Computed values

DFT (r2SCAN) gives Ir substituting for Co in SrCo2PAs in I4mm (1 in 10) a near-Fermi-level density of states (DOS, window half-width ≈ 0.4 eV) of 0.513 states/eV per atom, a spin polarisation in the vicinity of the Fermi level of 21.46 %, a total magnetic moment per cell of 5.627 μ_B and a largest atomic spin magnetic moment of 0.665 μ_B. DFT (r2SCAN) predicts that Sb substituting for Se (site 2 of 5) in Cd4Zn2Se5Te in P3m1 (1 in 15) has a substitutional energy of 2.38 eV. r2SCAN-L gives VB in Pnma (remark: doubtful: it includes the strain energy of another functional's geometry) a formation energy per atom of -0.84 eV per atom. As measured, VB (Cmcm) has a formation enthalpy of -138.49 kJ/mol (298 K). r2SCAN+rVV10 gives Cl substituting for Se in Ag2ZnGeSe4 in I-4 (1 in 16) (remark: doubtful: it includes the strain energy of another functional's geometry) a substitutional energy of 0.04 eV. hybrid DFT (HSE06) gives Ta2NbVO10 in Amm2 a cell parameter a of 7.004 angstrom, a unit-cell parameter b of 7.041 angstrom and a unit cell dimension c of 9.217 angstrom. HISS predicts that Ta2NbWRu2 in Cmmm has a calculated bandgap of 0.00 eV. SG4 predicts that the (110) surface of ScRhCuAl in F-43m (6.5 Å film) has a near-Fermi-level density of states (DOS, window half-width ≈ 0.2 eV) of 0.629 states/eV per atom. DFT (r2SCAN) predicts that neutral interstitial Cd (Cd_i) in Cd3SSe2 in P63mc (48-atom cell) has a maximum host-atom displacement of 0.343 angstrom. vdW-DF predicts that the (010) surface of YAsSe in Pnma (9.6 Å film) (remark: doubtful: it includes the strain energy of another functional's geometry) has a surface energy per unit area of 1.07 J/m². PBEsol+D3 predicts that a two-dimensional (2D) nanosheet of Bi2Sb4SeTe8 in Cm (1 layer) (remark: doubtful) has an ionization potential of 5.02 eV. DFT (LDA) predicts that Ga incorporated on the vanadium sublattice (Ga_V) in D022 vanadium trialuminide (1 in 9) (remark: doubtful: it includes the strain energy of another functional's geometry) has a substitutional energy of 2.53 eV. DFT (r2SCAN) gives a neutral missing Zn atom (v_Zn) (site 5 of 5) in Cd5Zn5S8Se2 in Cm (40-atom cell) a mean outward displacement of first-shell atoms from the defect site of 0.017 angstrom and a maximum host-atom displacement of 0.140 angstrom. DFT (r2SCAN) predicts that a neutral missing Zn atom (v_Zn) (site 2 of 5) in Cd2Zn5S6Se in R3m (42-atom cell) (remark: doubtful: the moment doesn't fit the electron count, so bands are partly filled on this k-mesh) has a total magnetic moment per cell of 1.237 μ_B and a largest atomic spin magnetic moment of 0.245 μ_B. vdW-DF2 gives the (110) Ti8N3O2 surface in C2/m (15.1 Å film) an electron work function of 3.98 eV. DFT (r2SCAN) predicts that Cd2Zn2S3Te in P3m1 has a cell parameter a of 4.092 angstrom and a unit cell dimension c of 27.13 angstrom. optPBE-vdW gives the (0001) MgCoO3 surface in R-3 (18.0 Å film) a largest atomic spin magnetic moment of 0.729 μ_B. DFT (PBEsol) gives Nb incorporated on the W sublattice (Nb_W) (next to 10 Si) in TaW3GeSi7 in P4mm (8.33% Nb) a near-Fermi-level density of states (DOS, window half-width ≈ 0.4 eV) of 0.234 states/eV per atom. mTASK gives a neutral missing Sb atom (v_Sb) in NaBa3SbO6 in R-3c (44-atom cell) a total magnetic moment per cell of 5 μ_B and a largest atomic spin magnetic moment of 0.697 μ_B. hybrid DFT (HSE06) gives Y2Nb3C4 in C2/m a near-Fermi-level density of states (DOS, window half-width ≈ 0.4 eV) of 0.255 states/eV per atom. DFT (LDA) gives Pt incorporated on the Sn sublattice (Pt_Sn) in Au5Sn in R32 (25% Pt) (remark: doubtful) a near-Fermi-level density of states (DOS, window half-width ≈ 0.4 eV) of 0.367 states/eV per atom. AM05 gives Sc3ZrCo8 in R3m (remark: doubtful: the cells may be in different spin or electronic states, so their differences needn't come from the stated change) a near-Fermi-level density of states (DOS, window half-width ≈ 0.4 eV) of 1.320 states/eV per atom. GAM predicts that In incorporated on the Al sublattice (In_Al) in Ca3Al2Si2 in C2/m (1 in 10) has a near-Fermi-level density of states (DOS, window half-width ≈ 0.4 eV) of 0.351 states/eV per atom. DFT (PBEsol) gives calcium aluminum silicon nitride (CaAlSiN3) in P21 a lowest optical phonon frequency at Γ (imaginary shown as negative) of 178.0 cm^-1. DFT (r2SCAN) predicts that a neutral Au vacancy in BaGdAuSe3 in Cmcm (36-atom cell) (remark: doubtful) has a total magnetic moment per cell of 41.48 μ_B and a largest atomic spin magnetic moment of 7.014 μ_B.